Simulation summary

According to HSE06, Ag in an interstitial position in sapphire (Al₂O₃) (remark: the guest may have taken a host atom's site) has a distance from the Ag atom to its nearest neighbour, O (charge +4) of 1.94 Å, a distance from the Ag atom to its nearest neighbour, O (charge +3) of 2.00 Å, a distance from the Ag atom to its nearest neighbour, O (charge +2) of 2.00 Å and a distance from the Ag atom to its nearest neighbour, O (charge +1) of 2.03 Å. According to DD-RSH-CAM, an Ag atom occupying a Ga lattice site in corundum-type Ga₂O₃ has a distance from the Ag atom to its nearest neighbour, O (charge +2) of 1.97 Å, a displacement of the Ag atom from the lattice site (charge +2) of 0.16 Å, a distance from the Ag atom to its nearest neighbour, O (charge +1) of 1.98 Å, a displacement of the Ag atom from the lattice site (charge +1) of 0.11 Å, a distance from the Ag atom to its nearest neighbour, O (charge 0) of 2.08 Å and a displacement of the Ag atom from the lattice site (charge 0) of 0.03 Å. At the r²SCAN level, Ag in an interstitial position in monoclinic ZrO₂ [P2₁/c, no. 14] shows a distance from the Ag atom to its nearest neighbour, O (charge -1) of 2.14 Å. According to DD-RSH-CAM, an Ag atom occupying a Ti lattice site in anatase (TiO₂) has a distance from the Ag atom to its nearest neighbour, O (charge -2) of 2.07 Å, a displacement of the Ag atom from the lattice site (charge -2) of 0.05 Å, a distance from the Ag atom to its nearest neighbour, O (charge -3) of 2.18 Å and a displacement of the Ag atom from the lattice site (charge -3) of 0.01 Å. At the HSE06 level, Ag in an interstitial position in B-Ta₂O₅ [C2/c, no. 15] shows a distance from the Ag atom to its nearest neighbour, O (charge +5) of 1.91 Å, a distance from the Ag atom to its nearest neighbour, O (charge +4) of 1.94 Å, a distance from the Ag atom to its nearest neighbour, O (charge +3) of 1.97 Å, a distance from the Ag atom to its nearest neighbour, O (charge +2) of 2.05 Å and a distance from the Ag atom to its nearest neighbour, O (charge +1) of 2.09 Å. According to HSE06, Ag on La's site in hexagonal La2O3 [P-3m1] (remark: this charge state isn't settled) has a distance from the Ag atom to its nearest neighbour, O (charge +3) of 1.98 Å and a displacement of the Ag atom from the lattice site (charge +3) of 1.06 Å. According to HSE06, interstitial Ag in cubic Y2O3 [Ia-3] has a distance from the Ag atom to its nearest neighbour, O (charge +3) of 2.21 Å, a distance from the Ag atom to its nearest neighbour, O (charge +2) of 2.22 Å and a distance from the Ag atom to its nearest neighbour, O (charge +1) of 2.37 Å. At the DD-RSH-CAM level, an Ag atom occupying a Hf lattice site in polar orthorhombic HfO₂ [Pca2₁, no. 29] shows a distance from the Ag atom to its nearest neighbour, O (charge +1) of 1.97 Å, a displacement of the Ag atom from the lattice site (charge +1) of 0.23 Å, a distance from the Ag atom to its nearest neighbour, O (charge 0) of 1.98 Å, a displacement of the Ag atom from the lattice site (charge 0) of 0.24 Å, a distance from the Ag atom to its nearest neighbour, O (charge -1) of 2.09 Å and a displacement of the Ag atom from the lattice site (charge -1) of 0.23 Å. According to HSE06, Ag on Sn's site in alpha-SnO [P4/nmm] has a distance from the Ag atom to its nearest neighbour, O (charge -1) of 2.51 Å and a displacement of the Ag atom from the lattice site (charge -1) of 0.35 Å. At the DD-RSH-CAM level, Ag on Mg's site in MgO [Fm-3m] (remark: this charge state isn't settled) shows a distance from the Ag atom to its nearest neighbour, O (charge +3) of 1.97 Å, a displacement of the Ag atom from the lattice site (charge +3) of 0.00 Å, a distance from the Ag atom to its nearest neighbour, O (charge +2) of 1.98 Å, a displacement of the Ag atom from the lattice site (charge +2) of 0.01 Å, a distance from the Ag atom to its nearest neighbour, O (charge +1) of 2.13 Å and a displacement of the Ag atom from the lattice site (charge +1) of 0.00 Å. According to HSE06, Ag on Sn's site in Zn2SnO4 [P4122] has a distance from the Ag atom to its nearest neighbour, O (charge +1) of 1.98 Å, a displacement of the Ag atom from the lattice site (charge +1) of 0.05 Å, a distance from the Ag atom to its nearest neighbour, O (charge 0) of 1.99 Å, a displacement of the Ag atom from the lattice site (charge 0) of 0.04 Å, a distance from the Ag atom to its nearest neighbour, O (charge -1) of 2.12 Å and a displacement of the Ag atom from the lattice site (charge -1) of 0.00 Å. According to HSE06, an Ag atom occupying a Si lattice site in sinoite (Si₂ON₂) has a distance from the Ag atom to its nearest neighbour, O (charge -2) of 1.99 Å, a displacement of the Ag atom from the lattice site (charge -2) of 0.51 Å, a distance from the Ag atom to its nearest neighbour, O (charge -3) of 2.05 Å and a displacement of the Ag atom from the lattice site (charge -3) of 0.73 Å.